Calculated properties

Task: estimate the r²SCAN result for HgZnSSe in P2/m, #10.
Answer: volume 20.1 Å³ per atom

Q: What does LDA give for WAl₈ in I4/mmm, #139 (ε_biax = +2% in the (001) plane, all other strains zero)?
A: The density of states within about 0.2 eV of the Fermi level is 0.486 states/eV per atom, the energy relative to the unstrained cell is 8.961 meV/atom and the mean in-plane stress, positive in tension is 4.373 GPa.